Computed values

Task: estimate the harmonic transition-state theory on rev-vdW-DF2 result for the reaction Al(CH3)3F* → Al(CH3)3* + F* on Mo(321) (remark: this method missed its lab check on barriers; a bond is so stretched that an adsorbate may be little more than its pieces; only an estimate, as no saddle converged).
Answer: decadic logarithm of the forward rate coefficient in s⁻¹ at 200 °C 9.1, decadic logarithm of the forward rate coefficient in s⁻¹ at 300 °C 9.9 and decadic logarithm of the forward rate coefficient in s⁻¹ at 400 °C 10.4

Q: What does HSE06-D3(BJ)//r²SCAN+rVV10 give for the reaction Hf(OCH3)3* + CH3OH(g) → Hf(OCH3)4* + H* (on O) at a top Hf atom (originally bonded to 5 O) on amorphous HfO2 at zero adsorbate coverage (1.19 nm² cell) (remark: not checked against measurements; a state may be metastable; one patch of a glass that a learned potential made)?
A: The reaction energy of ligand uptake is -0.59 eV.

Q: What does LAK on r²SCAN geometries give for a Ga atom (neighbours O at 1.81, 1.85 and 1.92 Å; nearest metal Ga at 3.10 Å; 1.89 Å from the defect) with the most spin in its sphere at an O vacancy (charge +1; the missing O was bonded to 1 In, 1 Ga and 2 Zn; nearest metals Ga at 1.9 Å, In at 2.2 Å, Zn at 2.4 Å, Zn at 2.6 Å and Ga at 3.4 Å) in amorphous InGaZnO4 (cooled at 270 K/ps) (remark: not checked against measurements; a learned potential made the glass; the isotropic part lacks core polarization; this form is never the stable one in HSE06)?
A: The ⁶⁹Ga isotropic hyperfine coupling constant is 2145 MHz, the principal ⁶⁹Ga hyperfine coupling constant of smallest magnitude is 2074 MHz, the ⁶⁹Ga hyperfine coupling Ayy (intermediate-magnitude principal value) is 2076 MHz and the ⁶⁹Ga hyperfine tensor eigenvalue of greatest magnitude is 2286 MHz.

Q: What does optB88-vdW//rev-vdW-DF2 give for Al(CH3)Cl2 adsorbed on Al-terminated θ-CuAl2(001) (remark: the same calculation in rev-vdW-DF2 missed its lab check on binding energies)?
A: The ΔG of adsorption at 200 °C and a pressure of 10 Pa, harmonic adsorbate model is -0.43 eV, the ΔG of adsorption at 300 °C and a pressure of 10 Pa, harmonic adsorbate model is -0.17 eV and the ΔG of adsorption at 400 °C and a pressure of 10 Pa, harmonic adsorbate model is 0.09 eV.

Task: estimate the ωB97M-V//r²SCAN+rVV10 result for the reaction [C6H6N]* + Ru(EtCp)2 → EtCp* + [C6H6N]Ru(EtCp)* (Ru(EtCp)2 = bis(ethylcyclopentadienyl)ruthenium) at a full inhibitor layer of aniline (bound by aniline + OH* → C6H6N* + H2O; 2.3 per nm²) on hydroxylated m-ZrO2(-111) surface (4.5 bridging OH/nm²) (1.33 nm² cell) (remark: not checked against measurements).
Answer: reaction energy before product desorption, relative to the separated reactants 0.98 eV

Task: estimate the ωB97M-V//ωB97X-D3(BJ) result for dissociative ionization of gaseous Nb(NH2)3 to Nb(NH2)2⁺ + NH2 + 2e⁻ by electron impact (remark: not checked against measurements).
Answer: thermodynamic threshold energy at 0 K 10.24 eV

Q: What does HSE06 on r²SCAN geometries give for an In atom (bonded to 5 O and 1 H; to 5 O without the defect; 2.09 Å from the defect) at interstitial H (charge -1; as H on metal; nearest metals In at 1.9 Å, In at 2.1 Å, In at 2.9 Å, In at 3.0 Å and Zn at 3.4 Å) in amorphous phase of In-Ga-Zn-O with 4:1:1 cation stoichiometry (remark: such values missed their lab check, which had only other elements; a learned potential made the glass; usually not the lowest form at this charge; the sign means little, as η is near 1)?
A: The ¹¹⁵In C_Q is -266 MHz.

Task: estimate the B2GP-PLYP-D3(BJ)//ωB97X-D3(BJ) result for gaseous InH2I (name: dihydridoiodoindium) (remark: not checked against measurements).
Answer: first vertical ionization energy 9.35 eV, ionization energy (adiabatic) 8.91 eV and adiabatic electron affinity 1.14 eV

Task: estimate the DFT-r2SCAN result for platinum incorporated on the germanium sublattice in zinc-blende GeSi (ordered model, neutral) (remark: rough, as its electronic state depends on the k-points; rough, as an atom is too loosely held to be harmonic).
Answer: smallest eigenvalue of the on-site force-constant matrix of Pt 13.3 eV/Å², intermediate principal on-site spring constant k_mid of platinum 13.3 eV/Å² and Pt self-force constant along the stiffest principal axis 18.7 eV/Å²

Q: What does rev-vdW-DF2 give for an adlayer of RuCp on Ru/Si-terminated CsCl-type RuSi(110) (1.7 nm² cell) (remark: not checked against measurements; a forced packing, past saturation)?
A: The average formation energy per adsorbate at a coverage of 4.7 nm⁻², relative to bulk Ru and gas-phase CH4 and H2 is 6.09 eV.

Task: estimate the r²SCAN+rVV10 result for a surface Si atom (bonded to 3 O, and to Cl of the adsorbate; 1.2 Å below the adsorbate-free surface's top heavy atom) beside reacted Cl2 (split into CH3Cl (with CH3 from the slab, with no bond to the surface) and Cl (on Si)) on amorphous SiO2 with 4.1 Si-CH3 groups/nm² (coverage 0.69 per nm²) (remark: one small patch, and a learned potential made the glass; other products may be lower).
Answer: shortest Si-O bond distance 1.62 angstrom, longest Si-O bond distance 1.63 angstrom and Si(surface)-Cl(adsorbate) bond distance 2.02 angstrom

Task: estimate the HSE06 on r²SCAN+rVV10 geometries result for antipolar orthorhombic (Pbca) ZrO2 with Mg on 3.12% of the cation sites and compensating vacancies on 1.56% of the O sites (clamped to the polar phase's (111) plane at +3% biaxial strain, in its own lowest orientation, one quasi-random Zr31MgO63 cell) (remark: not checked against measurements; the polar phase is strongly distorted).
Answer: highest occupied level relative to that of the polar Pca2_1 film, aligned at the anions -0.03 eV and conduction band minimum relative to that of the polar Pca21 film (aligned at the anions) -0.12 eV

Task: estimate the HSE06//r²SCAN+rVV10 result for the reaction 1/2 H2(g) → H(surface) on initially bare Si(111), with adatoms and rest atoms (2×2), after adsorbing 5.2 H per nm² (1.53 nm² cell) (remark: r2SCAN+rVV10 missed its lab check on metals; a rebuilt layer, which a real surface needn't reach).
Answer: mean energy of reaction for building up this coverage from zero -0.99 eV and mean reaction energy between 3.9 nm⁻² and this coverage -1.08 eV

Q: What does rev-vdW-DF2 give for CH3CH2CH2CH* → CH3CH2CH2C* + H* on the Ni/Si-terminated NiSi(010) surface (lattice parameters b < a < c) (remark: not checked against measurements)?
A: The reaction energy with each species adsorbed separately is 0.21 eV.

Q: What does PBEsol on rescaled r²SCAN geometries give for CoSi2 in Fm-3m (remark: not checked against measurements)?
A: The bulk ballistic G/A along [100] (T = 300 K) is 0.806 ×10¹⁵ S/m².

Task: estimate the RPBE//rev-vdW-DF2 result for *SiHCl2 → *SiHCl + *Cl on Mo5Si3(110) (Si-terminated).
Answer: activation energy from the adsorbed reactant 0.82 eV

Task: estimate the LC-ωPBE-D3(BJ)/SMD//B3LYP-D4 result for the aqueous cleavage of the Si-N bond of Si(NH2)3-NH2 (a cluster model of silicon nitride) by acetic acid (3 further explicit waters, etchant at 1 mol/L, an alternative to the lowest path found, associative path) (remark: this method missed its lab check; ωB97M-V's Si-N barriers are far below those from measured etch rates).
Answer: overall free-energy barrier ΔG‡ (25 °C, largest climb from the reactants or any earlier minimum) 23.3 kJ mol⁻¹

Task: estimate the PBEsol on r²SCAN+rVV10 geometries result for a freestanding (011)-oriented Hf0.5Zr0.5O2 thin film 4 cation layers thick, cut from the ferroelectric orthorhombic Pca2_1 phase (polar axis c, Hf and Zr in alternate planes, bare) (remark: not checked against measurements; it may have no barrier to the lower form; only metastable).
Answer: vacuum level of the positively polarized surface relative to the negatively polarized surface -0.45 eV

Q: What does optB88-vdW//rev-vdW-DF2 give for the reaction SiH* → H* + Si* on Rh(111) (remark: the same calculation in rev-vdW-DF2 missed its lab check; the saddle is mainly another motion than the bond's breaking)?
A: The activation energy from the adsorbed reactant is 0.58 eV.

Task: estimate the TASK result for an N vacancy near the interface of Si4O5N2 on Si(001) (3.0 Å into the amorphous Si4O5N2 from interface 2, at a site bonded to 3 Si) (remark: one site in one model; shallow levels aren't counted; the defect moves or rebonds away from this site).
Answer: charge state of lowest formation energy with EF at the silicon valence band edge 1 e and equilibrium charge state at EF = EC in Si -1 e

Q: What does ωB97M-V//ωB97X-D3(BJ) give for the gas-phase dissociative electron attachment e⁻ + FeCpH(CO) → FeH(CO) + Cp⁻ (remark: not checked against measurements)?
A: The thermodynamic threshold energy at 0 K is 1.35 eV.

Task: estimate the DFT-r2SCAN result for Cl interstitial in an amorphous In-Ga mixed oxide (In:Ga = 3:1 by moles of metal) (at a site where it rests at charge -1 as a chloride ion, with Cl bonded to In at 2.58 Å, In at 2.63 Å, In at 2.69 Å, In at 2.95 Å, Fermi level at the conduction band minimum, against ½Cl2) (remark: a learned potential made the glass; not checked against measurements; one site in one model; includes a lasting rearrangement of the glass).
Answer: formation energy in charge state -1 -0.14 eV

Task: estimate the DFT-r2SCAN result for a Zr atom (bonded to 7 O at 2.12 to 2.38 Å; 3.3 Å into the monoclinic ZrO2(010) from the electrode's outer plane) in a stack of monoclinic ZrO2(010) sandwiched between TiN(001) electrodes with an excess of 5.5 O atoms/nm² (remark: one small model of the interface).
Answer: ground-state QTAIM charge of Zr 2.69 e and electron gain on the core-hole atom in bands within about 1 eV of the Fermi level 0.56

Q: What does rev-vdW-DF2 give for the dissociation of adsorbed CH2NH into adsorbed CH2 and NH on the Si-terminated (112) surface of tetragonal WSi2 (remark: not checked against measurements; the surface itself rearranges)?
A: The reaction energy with each species adsorbed separately is -0.60 eV.

Q: What does PBE0-D3(BJ)//ωB97X-D3(BJ) give for the gas-phase dissociative ionization e⁻ + TeHEt → TeEt + H⁺ + 2 e⁻ (remark: not checked against measurements)?
A: The thermodynamic threshold energy at 0 K is 16.28 eV.

Q: What does PBE0-D3(BJ)//ωB97X-D3(BJ) give for gaseous AgCl (name: silver monochloride)?
A: The first vertical ionization energy is 9.94 eV.

Q: What does DFT-PBEsol give for S atom adsorption on the (111) surface of Ag in Fm-3m (unreconstructed, with the B step (close-packed, with a triangular microfacet), on the vicinal (332) surface with terraces 13.2 Å wide, one S per 8.6 Å of step, with S in the terrace's middle, in an hcp hollow, bonded to 3 Ag of the terrace) (remark: converged only to about 0.04 eV)?
A: The work function minus that of the bare surface is 0.26 eV.

Q: What does r²SCAN+rVV10 give for bare GaAs(110) following chlorine adsorption, 5.9 × 10¹⁴ cm⁻² Cl added (1.35 nm² cell) (remark: a rebuilt layer, which a real surface needn't reach; this method missed its lab check on level shifts)?
A: The HOMO level of the slab relative to vacuum is -6.56 eV and the conduction band minimum of the slab relative to vacuum is -5.29 eV.

Q: What does scalar-relativistic CCSD(T) give for the iron–barium neutral-atom pair in isolation (lowest electronic state found, head-on collision, by centre-of-mass energy) (remark: not checked against measurements)?
A: The distance of closest approach r0 at E = 10 eV is 1.573 angstrom, the distance of closest approach r0 at E = 30 eV is 1.339 angstrom, the distance of closest approach r0 at E = 100 eV is 1.082 angstrom, the distance of closest approach r0 at E = 300 eV is 0.860 angstrom, the distance of closest approach r0 at E = 1000 eV is 0.625 angstrom and the distance of closest approach r0 at E = 3000 eV is 0.4492 angstrom.

Q: What does ωB97M-V//ωB97X-D3(BJ) give for the ligand redistribution Ni(CH2CHCH2)2(g) + AlH3(g) → NiH(CH2CHCH2)(g) + AlH2(CH2CHCH2)(g) (remark: not checked against measurements)?
A: The ΔHTS (298 K, singlet, step 2 of 2, vs. separated reactants) is -97.4 kJ mol⁻¹.

Q: What does DFT (LDA) give for polar orthorhombic Hf0.5Zr0.5O2 (space group Pca2₁) (clamped to the polar phase's (111) plane at -2% biaxial strain, in its own lowest orientation, one quasi-random Hf16Zr16O64 cell) (remark: not checked against measurements)?
A: The shortest pseudocubic lattice parameter is 4.968 angstrom, the length of the middle pseudocubic axis is 4.978 angstrom and the largest of the three pseudocubic cell lengths is 5.151 angstrom.

Q: What does harmonic transition-state theory on optB88-vdW//rev-vdW-DF2 give for the surface reaction SiH2I_ads → SiH2_ads + I_ads on CoSi(100), Co/Si termination (remark: the same calculation in rev-vdW-DF2 missed its lab check on barriers; the saddle has no imaginary mode on a rigid slab)?
A: The decadic logarithm of the forward rate coefficient in s⁻¹ at 200 °C is 11.2, the decadic logarithm of the forward rate coefficient in s⁻¹ at 300 °C is 11.4, the decadic logarithm of the forward rate coefficient in s⁻¹ at 400 °C is 11.6 and the base-10 logarithm of the per-site reverse rate constant in s⁻¹ at 300 °C and unit coverages is 12.8.